Calculated properties

H abstraction from adsorbed cyclopentadiene by the Ru(10-11) surface to form Cp(ads) and H(ads)
functional: optB88-vdW//rev-vdW-DF2
remark: the same calculation in rev-vdW-DF2 missed its lab check
activation barrier from the adsorbed reactant: 0.35 eV
energy of the transition state relative to the gas-phase reactant: -2.15 eV

CH3C(O)CHCHCHCHCH* dissociation to CH2C(O)CHCHCHCHCH* + H* at the (110) surface of molybdenum
functional: rev-vdW-DF2
remark: this method missed its lab check
activation barrier from the adsorbed reactant: 0.79 eV

surface reaction Ir(PF3)2_ads → Ir(PF3)_ads + PF3_ads over Ir(111)
functional: optB88-vdW//rev-vdW-DF2
remark: the same calculation in rev-vdW-DF2 missed its lab check; the saddle has no imaginary mode on a rigid slab
activation barrier from the adsorbed reactant: 0.49 eV

dissociation of SiI2OCH(CH2N(CH3)2)(CH3)* into SiIOCH(CH2N(CH3)2)(CH3)* and I* on Ni-terminated δ-Ni2Si(100) (cell axes b < a < c)
functional: r²SCAN+rVV10//rev-vdW-DF2
remark: the same calculation in rev-vdW-DF2 missed its lab check
activation barrier from the adsorbed reactant: 0.18 eV